DFT results

BaCa₃Ge₂ [No. 26], (110) face, 4.3 Å film / r²SCAN / surface energy: 0.67 J/m2
Li₂NbVSe₄ [No. 187], (11-20) face, 6.8 Å film / SevenNet-0 (machine-learned potential) / surface energy: 0.61 J/m2
Hf₂ZnIn [No. 123], (110) face, 8.5 Å film / r2SCAN+SOC (remark: doubtful: it includes the strain energy of another functional's geometry) / surface energy: 1.58 J/m2
MnCo₄Al₅ [No. 123], (110) face, 6.0 Å film / r²SCAN (remark: doubtful) / surface energy: 2.19 J/m2
KAuSe [No. 63], (010) face, 4.1 Å film / optPBE-vdW (remark: doubtful: it includes the strain energy of another functional's geometry) / surface energy: 0.30 J/m2
SrPdP [I41md], (100) surface, 6.3 Å film / PET-OMAD-S (machine-learned potential) / surface energy: 1.00 J/m2
Sr₂Ti₂AsSbOF₂ [No. 107], (100) face, 6.1 Å film / GGA-PBEsol / surface energy: 1.09 J/m2
Y₂Sc₄Sn₃O₂ [No. 139], (101) face, 12.8 Å film / MACE-MPA-0 (machine-learned potential) / surface energy: 1.03 J/m2
Cu5GaAl2 [I4/mmm], (100) surface, 8.4 Å film / r²SCAN / surface energy: 1.20 J/m2
Cd₂SnS₂Se [No. 156], (11-20) face, 4.0 Å film / WC (remark: doubtful: it includes the strain energy of another functional's geometry) / surface energy: 0.28 J/m2
CrB-type VB [Cmcm], (100) surface, 6.0 Å film / r²SCAN / surface energy: 4.63 J/m2
CaRhBi2 [P4/nmm], (101) surface, 8.2 Å film / PET-OMat-S (machine-learned potential) / surface energy: 0.41 J/m2
NaHF₂ [No. 58], (001) face, 5.2 Å film / HSE / surface energy: 0.31 J/m2
In2AlAs2Sb [I-4m2], (100) surface, 4.3 Å film / SCAN+rVV10 (remark: doubtful: it includes the strain energy of another functional's geometry) / surface energy: 0.56 J/m2
CuGaOS [No. 14], (001) face, 5.9 Å film / DFT-LDA (remark: doubtful: it includes the strain energy of another functional's geometry) / surface energy: 0.79 J/m2
Y₅Pd₄In [No. 123], (101) face, 6.9 Å film / rev-vdW-DF2 (remark: doubtful: it includes the strain energy of another functional's geometry) / surface energy: 1.54 J/m2
MgAg₂Zn [No. 225], (110) face, 11.3 Å film / r2SCAN+SOC (remark: doubtful: it includes the strain energy of another functional's geometry) / surface energy: 0.97 J/m2
Mg₂Ge [No. 189], (10-10) face, 12.3 Å film / rVV10 (remark: doubtful: it includes the strain energy of another functional's geometry) / surface energy: 0.85 J/m2
BaSrCu2Si2 [P-3m1], (11-20) surface, 4.1 Å film / GGA-PBEsol / surface energy: 0.95 J/m2
orthorhombic-I ZrO2 [Pbca], (010) surface, 10.0 Å film / r2SCAN+rVV10 (remark: doubtful: it includes the strain energy of another functional's geometry) / surface energy: 2.13 J/m2; vs experimental value: ZrO2 (monoclinic, P21/c): mean surface energy = 3.4 J/m² (surface enthalpy, anhydrous surface, averaged over facets, calorimetry on nanoparticles)
MgB₂C₂ [No. 58], (001) face, 8.3 Å film / r2SCAN+D3(BJ) / surface energy: 2.88 J/m2
TaVMo [P4/nmm], (100) surface, 6.2 Å film / r²SCAN / surface energy: 3.06 J/m2
MnPt2Al4 [R-3m], (0001) surface, 13.5 Å film / MACE-MPA-0 (machine-learned potential) / surface energy: 1.40 J/m2
Ta₂RuPt [No. 139], (100) face, 8.1 Å film / MS0 (remark: doubtful: it includes the strain energy of another functional's geometry) / surface energy: 3.12 J/m2